formula; space group; case; functional; remark; result
diamond (C); -; Si–vacancy complex (SiC–VC), charge +1, spin 1/2, about C2h symmetry, nucleus: C with 4 C at 1.52 to 1.55 Å, 1.52 Å from the atom with the most spin, mean of 4 alike; r2SCAN on HSE06 geometries; -; integrated spin magnetization in the atom's Voronoi volume 0.008 electrons
the reaction CH3CH(CH3)OH* → CH3CH(CH3)O* + H* on Ru(0001) precovered with 4.9 C2H5 per nm²; -; 1.02 nm² cell; optB88-vdW//rev-vdW-DF2; "the same calculation in rev-vdW-DF2 missed its lab check on clean surfaces' barriers; the layer has a lower arrangement that the search missed; the search may have missed a lower arrangement of the layer"; "activation energy from the adsorbed reactant 0.67 eV; transition-state destabilisation relative to the clean surface, both energies referenced to the gas (positive = less stable) 0.18 eV"
Pd3 cluster adsorbed on clean GaAs(110); -; energetically preferred flat adsorption geometry; r2SCAN+rVV10; the flat form isn't level; "minimum Pd-Pd interatomic distance in the cluster 2.78 Å; nearest-neighbour distance to surface Ga 2.46 Å; cluster charge by Bader (QTAIM) partitioning -0.58 e; cluster net spin magnetic moment from Hirshfeld analysis 0.0 Bohr magnetons; adhesion energy of the cluster to the support, without cluster relaxation energy (positive = attractive) 9.09 eV"
amorphous In-Zn oxide (In:Zn = 1:1); -; "Zn atom (bonded to 4 O; 3.11 Å from the defect) at an O vacancy holding one H (charge -1; as H on metal; the missing O was bonded to 1 In and 2 Zn; nearest metals Zn at 1.7 Å, In at 1.9 Å, Zn at 2.0 Å, Zn at 3.1 Å and Zn at 3.4 Å)"; DFT-r2SCAN; "not checked against measurements; a learned potential made the glass; it may ionize in a larger cell; metals trap two of the electrons, and in HSE06 such forms are almost never as stable as charge +1; without the cell's charged background, about 0.2 eV higher per unit of positive charge; with the core hole its sign may differ"; "initial-state chemical shift of the Zn 1s binding energy from its mean in the defect-free film 0.02 eV; change in the atom's initial-state Zn 1s binding energy on introducing the defect -0.03 eV"
bimolecular gas-phase exchange ScBr3 + SiH(CH3)3 → ScHBr2 + SiBr(CH3)3; -; -; collision-limit rate theory on ωB97M-V//ωB97X-D3(BJ); "not checked against measurements; no saddle was found, and the real rate may be far lower"; "log10 of the upper-bound bimolecular rate constant in cm³/(molecule·s) at 100 °C (high-pressure limit) -23.2; log10 of the upper-bound bimolecular rate constant in cm³/(molecule·s) at 200 °C (high-pressure limit) -20.0; log10 of the upper-bound bimolecular rate constant in cm³/(molecule·s) at 300 °C (high-pressure limit) -17.9; log10 of the upper-bound bimolecular rate constant in cm³/(molecule·s) at 400 °C (high-pressure limit) -16.4"
Al6Re; Cmcm, orthorhombic; C–vacancy complex (C_i–Va_Al), Al vacancy, Wyckoff position 8g; DFT-PBEsol; not checked against measurements; "relative formation energy of C (most stable site = 0) under extreme Al-rich conditions, at which a native defect forms at no energy cost 2.71 eV; relative formation energy of C (most stable site = 0) under extreme Re-rich conditions, at which a native defect forms at no energy cost 1.50 eV; formation energy relative to the most stable C site, at the midpoint of the chemical potential range 1.71 eV"
clean Al(111); -; "O atom (in CO; bonded to C) of reacted CO2 (split into O (on Al) and CO (on Al)), areal coverage of 0.91 per square nanometer"; RPBE ΔSCF on r2SCAN+rVV10 geometries; "its lab check passed, but had no case like this; other products may be lower"; O 1s binding energy (referenced to the Fermi level, calibrated to one measured line) 532.56 eV
interstitial Ge in amorphous Ta3N5; -; EF − E_VBM = Eg/2; r2SCAN+rVV10 on r2SCAN geometries; "not checked against measurements; a learned potential made the glass"; most stable charge state 4 e
amorphous In-Zn oxide (In:Zn = 2:1); -; Zn atom (bonded to 5 O at 1.92 to 2.27 Å), defect-free, quenched sample 4; r2SCAN with semicore states; "such values missed their lab check; a learned potential made the glass"; C_Q (e²qQ/h) of ⁶⁷Zn -25.1 MHz
monoclinic HfO2; P2_1/c, monoclinic; S–W complex (SO–WHf), ground-state structure at each charge state q; DFT-r2SCAN; not checked against measurements; "lowest principal elastic dipole moment at charge +2 and EF = Ev (positive sign: defect expands the lattice) -7.3 eV; middle principal elastic dipole moment at charge +2, Fermi level at VBM (sign convention: positive expands the crystal) 0.3 eV; largest principal elastic dipole component, q = +2, Fermi level referenced to and set at the VBM (positive sign for lattice dilation) 15.6 eV"
zinc-blende SZn; -; vacancy-mediated Al diffusion on the Zn sublattice, path: the lowest for long-range travel, charge -1; DFT-HSE06; not checked against measurements; "lowest principal value of the elastic dipole difference, saddle point minus orientation-averaged ground state (positive = expansive) -5.5 eV; middle principal value of the elastic dipole difference between the transition state and the orientational average of the ground state, positive for expansion -3.9 eV; max. principal value of the migration dipole tensor, transition state minus orientational average of the ground state (> 0 for expansion) 1.5 eV"
elementary step IrO(cod)(ads) → Ir(cod)(ads) + O(ads) on Ir(100); -; cod: 1,5-cyclooctadiene; RPBE//rev-vdW-DF2; -; activation energy from the adsorbed reactant 0.37 eV
monoclinic O2Zr; P2_1/c, monoclinic; Ca–F complex (CaZr–FO), defect charge -1, O site with CN = 3, host d(O–Zr) = 2.05–2.16 Å; DFT-r2SCAN; such values missed their lab check, which had only other elements; "initial-state Zr 3d core-level shift ΔEB with respect to the perfect crystal for the atom at 2.8 Å from the defect centre 0.00 eV; initial-state Zr 3d core-level shift ΔEB with respect to the perfect crystal for the atom at 3.1 Å from the defect centre 0.07 eV; initial-state Zr 3d core-level shift ΔEB with respect to the perfect crystal for the atom at 3.5 Å from the defect centre -0.37 eV; initial-state Zr 3d core-level shift ΔEB with respect to the perfect crystal for the atom at 4.1 Å from the defect centre -0.38 eV"
WZ Al0.67Sc0.33N(0001) between (0001)-oriented ruthenium plates with no voltage across them; -; 8 cation planes thick, ordered alloy with zigzag chains of the rarer cation, hcp Ru strained to fit the film, abrupt single-domain model, with 2/3 N added for each outermost cation at its top interface, polarized away from the top interface, planes counted from the interface that the polarization points away from; r2SCAN+rVV10; not checked against measurements; "layer-resolved out-of-plane cation–anion polar shift (cation layer 1) 0.41 Å; layer-resolved out-of-plane cation–anion polar shift (cation layer 2) 0.49 Å; layer-resolved out-of-plane cation–anion polar shift (cation layer 3) 0.48 Å; layer-resolved out-of-plane cation–anion polar shift (cation layer 4) 0.48 Å; layer-resolved out-of-plane cation–anion polar shift (cation layer 5) 0.48 Å; layer-resolved out-of-plane cation–anion polar shift (cation layer 6) 0.48 Å"
reaction Al(C2H5)3(g) + 1/3 [CuCl]3(g) → Cu(s) + Al(C2H5)2Cl(g) + 1/2 C2H4(g) + 1/2 C2H6(g); -; -; CCSD(T) with measured sublimation enthalpies; -; ΔH_rxn(298 K) -1.08 eV
reaction of [GeF(H2O)2]⁺ with F⁻ in water to give dissolved [GeF2(H2O)] and H2O; -; -; LC-ωPBE-D3(BJ)/SMD//B3LYP-D4 with no outer waters; "the same calculation in ωB97M-V/SMD missed its lab check; the method's mean absolute error on like measurements is 10.4 log units"; log stability constant (log₁₀ K) at 25 °C 24.0